First-principles data

When RbLiZnS2 [I-4m2] is calculated with r2SCAN, the mean Rb Bader volume is 27.1 Å3, the mean Li Bader volume is 3.2 Å3, the mean Zn Bader volume is 13.7 Å3 and the mean S Bader volume is 32.0 Å3.
We ran r2SCAN on O1 Se1 Sr1 Zn1 [No. 19] and found that its mean Sr Bader volume is 18.4 Å3, its mean Zn Bader volume is 12.4 Å3, its mean O Bader volume is 15.5 Å3 and its mean Se Bader volume is 34.8 Å3.
We ran r2SCAN on Ag5 Mg6 [No. 71] and found that its mean Mg Bader volume is 7.2 Å3 and its mean Ag Bader volume is 33.6 Å3.
When Br1 F2 Hg2 [No. 2] is calculated with r2SCAN+rVV10, the mean Hg Bader volume is 22.1 Å3, the mean Br Bader volume is 31.1 Å3 and the mean F Bader volume is 13.0 Å3.
When Sb1 Sc1 Te1 [No. 139] is calculated with r2SCAN+rVV10, the mean Sc Bader volume is 12.3 Å3, the mean Sb Bader volume is 28.6 Å3 and the mean Te Bader volume is 35.3 Å3.
When Na1 Rh6 Si4 [No. 187] is calculated with r2SCAN, the mean Na Bader volume is 8.0 Å3, the mean Rh Bader volume is 17.3 Å3 and the mean Si Bader volume is 11.1 Å3.
When Ba1 Ga2 Mg4 [No. 65] is calculated with r2SCAN, the mean Ba Bader volume is 28.8 Å3, the mean Mg Bader volume is 15.3 Å3 and the mean Ga Bader volume is 42.2 Å3.
We ran r2SCAN+rVV10 on I2 O15 S4 [No. 1] and found that its mean S Bader volume is 3.9 Å3, its mean I Bader volume is 23.7 Å3 and its mean O Bader volume is 15.6 Å3.
We ran r2SCAN+U+rVV10 on CsMgFe2I8 [P1] and found that its mean Cs Bader volume is 42.1 Å3, its mean Mg Bader volume is 6.7 Å3, its mean Fe Bader volume is 15.1 Å3 and its mean I Bader volume is 48.4 Å3.
When Co1 Ho1 Si2 [No. 63] is calculated with r2SCAN, the mean Ho Bader volume is 15.3 Å3, the mean Co Bader volume is 14.7 Å3 and the mean Si Bader volume is 16.7 Å3.
When Co1 Sb1 Te1 [No. 198] is calculated with r2SCAN, the mean Co Bader volume is 13.1 Å3, the mean Sb Bader volume is 22.7 Å3 and the mean Te Bader volume is 25.2 Å3.
When Ag5 O4 Sb1 [No. 12] is calculated with r2SCAN, the mean Ag Bader volume is 17.2 Å3, the mean Sb Bader volume is 9.2 Å3 and the mean O Bader volume is 11.6 Å3.
We ran r2SCAN+U+rVV10 on As1 Br6 Ni1 Tl1 [No. 149] and found that its mean Tl Bader volume is 32.7 Å3, its mean Ni Bader volume is 11.2 Å3, its mean As Bader volume is 15.9 Å3 and its mean Br Bader volume is 35.7 Å3.
When Ca3 Cl8 K2 [No. 12] is calculated with r2SCAN+rVV10, the mean K Bader volume is 21.4 Å3, the mean Ca Bader volume is 13.1 Å3 and the mean Cl Bader volume is 36.1 Å3.
We ran r2SCAN on Ac1 Ba2 F8 Tl1 [No. 119] and found that its mean Tl Bader volume is 28.5 Å3, its mean Ba Bader volume is 24.4 Å3, its mean Ac Bader volume is 21.7 Å3 and its mean F Bader volume is 16.2 Å3.
We ran r2SCAN on Ba3PdZn3 [C2/m] and found that its mean Ba Bader volume is 32.3 Å3, its mean Pd Bader volume is 27.9 Å3 and its mean Zn Bader volume is 30.2 Å3.